Compound  Functional  Remark  Result
interface between Sb (0001) and CaTiO3 (100)  r²SCAN+rVV10 with HSE06 band edges  -  electron barrier 0.68 eV
RhTe deposited on Si (111)  r²SCAN with HSE06 band edges  this method failed its lab check  electron barrier 0.30 eV; hole barrier 0.82 eV
PdBi2 on InAs(001)  r²SCAN with HSE06 band edges  this method failed its lab check  electron barrier -0.38 eV; hole barrier 0.63 eV
Pm-3m YPt3 (100) on R3m KNO3 (11-20)  r²SCAN+rVV10 with HSE06 band edges  this method failed a lab check: a barrier's change between two metals on one substrate  electron barrier 0.57 eV; hole barrier 4.48 eV
monolayer WSSe (Se side down) on TaN(110)  r²SCAN+rVV10 with HSE06 band edges  this method failed a lab check: a barrier's change between two contacts, against spectra  electron barrier 0.66 eV; hole barrier 1.27 eV
Nb5Si3 deposited on Si (001), with segregated Al  r²SCAN with HSE06 band edges  this method failed its lab check  electron barrier 0.40 eV; hole barrier 0.72 eV
YSn3 on InGaAs2(001)  r²SCAN with HSE06 band edges  this method failed its lab check  electron barrier -0.37 eV; hole barrier 0.89 eV
HfC deposited on InP (110)  r²SCAN with HSE06 band edges  this method failed a lab check: a barrier's change between two contacts on one III–V crystal; this method failed a lab check: a barrier's change between two nitrides or other such compounds on Si or Ge  electron barrier 0.21 eV; hole barrier 1.13 eV